Calculated properties

HgGd in Pm-3m by PBE -> net moment 3.72 μB per atom
MgBF4I in P3 by r2SCAN -> net moment 0.00 μB per atom
Cr5Ba6SiO16 in R3 by r2SCAN+U (remark: the magnetic order is undecided) -> net moment 0.00 μB per atom
lanthanum mononitride (LaN) in Fm-3m by r2SCAN+rVV10 -> net moment 0.00 μB per atom